Q: What does r²SCAN give for ZnMg3SeTeS2 (space group Pmm2)?
A: The static dielectric constant ε_0 is 8.

Q: What does r²SCAN give for Ca2Sn3O8 (space group C2/m) (+2% uniaxial strain along [010])?
A: The static dielectric constant ε_0 is 9.

Task: estimate the PBEsol result for Zn6TiO8 (zinc titanium oxide) (space group No. 225).
Answer: static dielectric constant ε_0 30

Q: What does r²SCAN give for Cs2Li2SeTe (space group No. 99)?
A: The static dielectric constant ε_0 is 9.

Q: What does PBEsol give for half-Heusler ZrPdGe (space group No. 216) (remark: doubtful)?
A: The static dielectric constant ε_0 is 23.

Task: estimate the PBEsol result for InAl4Sb2P3 (space group No. 8) (remark: doubtful).
Answer: static dielectric constant ε_0 13

Task: estimate the r²SCAN result for AgAlSe2 (silver aluminum selenide) (space group No. 194).
Answer: static dielectric constant ε_0 10

Task: estimate the PBEsol result for Ca2SnGeSe4 (space group No. 10) ((001)-plane biaxial strain: -2.25%, cell clamped out of plane) (remark: doubtful).
Answer: static dielectric constant ε_0 38